With HSE, we obtain for Fe on Ga's site next to S on N's site in wurtzite GaN [P63mc] (charge 0, spin 2, about Cs symmetry, nucleus: N with 4 Ga at 1.96 to 1.97 Å, 2.8 Å from the atom with the most spin) a ¹⁴N Fermi contact hyperfine constant of 3.12 MHz, a ¹⁴N anisotropic hyperfine constant b (A∥ = a + 2b) of 0.44 MHz, a ¹⁴N NQCC of 0.15 MHz, an asymmetry parameter of the electric-field-gradient (EFG) tensor of 0.67, a Voronoi spin population of the atom of 0.026 electrons and a PAW-sphere s spin population of the atom of 0.004 electrons.